DFT results

Pb₂NiF₆ (space group No. 164) (cell parameters taken from Ba₂NiF₆) was studied in PBEsol+U, where its max. atomic spin moment m_s equals 1.761 Bohr magnetons.
Within r2SCAN+SOC, Pb₂FeNbO₆ (space group No. 225) (remark: not the ground state) is found to have a max. atomic spin moment m_s of 4.136 Bohr magnetons and a maximum magnitude of the site-projected orbital moment of 0.013 Bohr magnetons. Measurements on PbFe0.5Nb0.5O3 (alloy, rhombohedral perovskite, R3) find an ordered moment of 0.8 μB (polycrystal, for Fe, 77 K, neutron diffraction).
Within HSE12, Cu₂Cr₃NbS₈ (space group No. 166) is found to have a max. atomic spin moment m_s of 2.983 Bohr magnetons.
Within r2SCAN meta-GGA, MgBeMn₂Te₄ (space group No. 8) (uniaxial [010] strain of +1.5%) is found to have a max. atomic spin moment m_s of 4.358 Bohr magnetons.